DFT results

Compound  System  Theory  CQ(⁶⁹Ga) [MHz]  Voronoi atomic spin population ρ [electrons]
GaN  As(N) center, charge +1, spin 1/2, about C1 symmetry, nucleus: Ga with 3 N at 1.92 to 1.93 Å and 1 As at 2.28 Å, 2.28 Å from the atom with the most spin  DD-PBE0 on HSE06 geometries  15.5  0.005